Simulation summary

Crystal  Case  Theory  Remark  IR intensity loss per cell (equivalent single line of the same peak height) [km/mol]
α-cristobalite SiO2(101) with 4.9 single silanols per nm²  loss peak (mostly the B-O stretch of O bonded to B and Si) in the infrared difference spectrum (after less before, reacting groups only, field normal to the surface, 20 cm-1 line width) of the step B-O-H* + Hf(NMe2)4 → B-O-Hf(NMe2)3* + HNMe2 (earlier: BCl3 binds at O-H and loses Cl as HCl, then H2O replaces the grafted group's Cl with OH, releasing HCl (twice)), 1.6 nm² cell  r2SCAN+rVV10  not checked against measurements; the product may have lower forms  230
Si(100)-(2×1), with one OH and one H on each dimer, and every OH on the same side of the row  loss peak (mostly the Si-H stretch of SiH bonded to three Si) in the infrared difference spectrum (after less before, reacting groups only, field normal to the surface, 20 cm-1 line width) of the step O-H* + O-MoO2Cl* → (O)2MoO2* + HCl (earlier: MoO2Cl2 binds at O-H and loses Cl as HCl), 1.2 nm² cell  r2SCAN+rVV10  not checked against measurements; the product may have lower forms  20